{"formula": "RbMgPuSe3", "sg": "Cmcm", "xc": "r2SCAN+rVV10 shifted to the HSE06 gap", "real part of the refractive index for E ∥ a at 589 nm": 2.28, "b-axis refractive index at 589 nm": 2.08, "nc(589 nm)": 2.22}
{"formula": "Ba2VSe5", "sg": "Cm", "xc": "r2SCAN+rVV10", "unscreened free-electron (Drude) plasma energy [eV]": 1.76, "minimum principal-axis bare plasma energy ħω_p,min [eV]": 0.18, "lowest plasmon energy [eV]": 10.15, "interband threshold energy Eib [eV]": 0.54, "solar absorptance of an opaque sample [%]": 69, "light transmittance τv of a 10 nm layer [%]": 47}